| crystal | space group | theory | B0 [GPa] |
|---|---|---|---|
| Ta2MoOs | Fm-3m | r²SCAN | 280 |